| Formula | Symmetry | System | Theory | Remark | out-of-plane strain ε$_⊥$ for the (001) orientation [%] |
|---|---|---|---|---|---|
| AsBaNi$_2$P | I4mm | (001) biaxial strain, ε = -0.5% | DFT-PBEsol | - | 0.698 |
| GaO$_2$Rb | Fd$\bar{3}$m | (001) biaxial strain, ε = +2% | DFT-PBEsol | doubtful | -3.365 |
| AsNa$_6$PSe$_8$ | P$\bar{4}$ | (001) biaxial strain, ε = -0.75% | DFT-PBEsol | - | 0.607 |
| H$_5$Ti$_4$ | P$\bar{4}$2m | (001) biaxial strain, ε = -1.5% | DFT-PBE | - | 1.798 |
| Ag2PbSnTe4 | I-4 | +0.8% biaxial strain in the (001) plane | DFT-PBEsol | - | -1.179 |
| CoFe$_3$Ni$_2$ | P4/mmm | (001) biaxial strain, ε = +2% | DFT-PBE | - | -2.555 |
| C$_2$TaZr | P4/mmm | (001) biaxial strain, ε = -0.8% | DFT-PBE | - | 0.308 |
| Al$_4$GaP$_5$ | I$\bar{4}$m2 | (001) biaxial strain, ε = +0.5% | DFT-PBE | - | -0.477 |
| BaSr2Sn3O9 | P4/mmm | +3% biaxial strain in the (001) plane | DFT-PBEsol | - | -1.488 |
| AgCuGa$_2$Se$_4$ | I$\bar{4}$ | (001) biaxial strain, ε = -1% | DFT-PBE | - | 1.248 |
| natisite-type Li$_2$O$_5$SiTi | - | (001) biaxial strain, ε = +0.75% | DFT-PBEsol | - | -1.105 |
| In4Ga3AlN8 | P-4 | +1% biaxial strain in the (001) plane | DFT-PBEsol | - | -1.270 |
| Al$_2$AsCTl | P4mm | (001) biaxial strain, ε = +3% | DFT-PBEsol | - | -3.322 |
| AlBa$_2$O$_6$Ta | P4/mmm | (001) biaxial strain, ε = +1% | DFT-PBEsol | - | -0.855 |
| Cu$_2$HgSe$_4$Sn | I$\bar{4}$ | (001) biaxial strain, ε = -1% | DFT-PBE | - | 1.298 |
| IrRh | P4/mmm | (001) biaxial strain, ε = -2.25% | DFT-PBE | - | 1.898 |